Calculated properties

amorphous SiO₂ bearing 4.1 OH per nm², with adsorbed WF₆, 0.69 intact molecules per nm² by RPBE-D3//r²SCAN+rVV10 (remark: the same calculation in r2SCAN+rVV10 missed its lab check; one small patch, and a learned potential made the glass; the surface is metastable, as it has a lower form; at best metastable, as a reacted form is lower in r2SCAN+rVV10) → adsorption energy (negative if bound) -0.54 eV
InGaZnO₄ in a low-density amorphous state at 5.53 g/cm³, Zn atom (bonded to 4 O; 3.85 Å from the defect) at interstitial H (charge -1; as H on metal; nearest metals Zn at 1.6 Å, In at 2.0 Å, Zn at 3.2 Å, Zn at 3.3 Å and In at 3.7 Å) by LAK on r²SCAN geometries (remark: such values missed their lab check; a learned potential made the glass; usually not the lowest form at this charge) → quadrupole coupling C_Q of ⁶⁷Zn -33.2 MHz
initially bare Mo(110), after adsorbing 21.5 F per nm², 0.84 nm² cell by rev-vdW-DF2//r²SCAN+rVV10 (remark: a rebuilt layer, which a real surface needn't reach; r2SCAN+rVV10 missed its lab check on level shifts) → work function 6.34 eV, change in work function from the unmodified surface 1.57 eV
monoclinic HfO2 (P21/c), Br on O's site, on the O site with 3 Hf neighbours at a mean 2.08 Å, net spin 0 μB at charge +5 and 1 μB at charge +4 by DD-r²SCAN (remark: it has rearranged away from the named sites; a lower electronic state was found; one charge is never the lowest (negative U); an unsure charge correction; the host also self-traps holes; such barriers missed their lab check, and real ones can be far lower) → classical capture barrier from the configuration-coordinate curves (hole capture at charge +4) 0.35 eV, Marcus capture barrier (hole capture at charge +4) 0.28 eV
SiH(NMe2)3 adsorbed on Si(100)-(2×1), with one Cl on each dimer atom, 0.85 intact molecules per nm² by RPBE-D3//r²SCAN+rVV10 (remark: not checked against measurements; the gap nearly closes, so it's sensitive to the cell and method) → adsorption energy (negative if bound) -0.47 eV
Zr3Al4C6 (R-3m), r2SCAN structure by r²SCAN + SOC → product ρλ of resistivity and mean free path (constant mean free path, along a) 26.6 ×10⁻¹⁶ Ω m², product ρλ of resistivity and mean free path (constant mean free path, along c) 242 ×10⁻¹⁶ Ω m², product ρλ of resistivity and mean free path (constant mean free path, from the conductivity's mean over directions) 37.8 ×10⁻¹⁶ Ω m²
Al3Ni (Pnma), 0.2 at.% excess Al by RPBE + transition-state theory with r²SCAN vibrations (remark: the same calculation in r2SCAN missed its lab check on diffusion in compounds; leaves out a mechanism that could be faster; a lower path may exist) → Arrhenius activation energy at 300 °C of the net-transport (not tracer) diffusivity of whole formula units (along a) 2.37 eV, log10 of the net-transport (not tracer) diffusivity of whole formula units in cm²/s at 100 °C (along a) -33.3, log10 of the net-transport (not tracer) diffusivity of whole formula units in cm²/s at 300 °C (along a) -22.2, log10 of the net-transport (not tracer) diffusivity of whole formula units in cm²/s at 400 °C (along a) -19.1
Ru(0001) with O preadsorbed in 25% of the hcp hollows (2×2) after an uptake of 7.9 × 10¹⁴ Cl atoms/cm², reaction 1/2 Cl2(g) → Cl(surface), 1.01 nm² slab cell by rev-vdW-DF2//r²SCAN+rVV10 (remark: r2SCAN+rVV10 missed its lab check) → mean reaction energy (from zero up to this coverage) -1.87 eV, mean reaction energy (from 4.0 per nm² up to this coverage) -1.63 eV
SiHBr₂/C54-TiSi₂(131) (Si/Ti-terminated, axis convention a < b < c) by rev-vdW-DF2 (remark: some starts fell apart, so it may be short-lived) → net Bader charge on the adsorbate -0.77 e, work function change on adsorption (one adsorbate per 1.11 nm²) 0.28 eV, highest harmonic wavenumber of the adsorbate 2076 cm-1
Te(SiH₃)₂ → Te(SiH₃) + SiH₃ (gas phase) by B2GP-PLYP-D3(BJ)//ωB97X-D3(BJ) (remark: not checked against measurements) → bond dissociation energy at 0 K 2.69 eV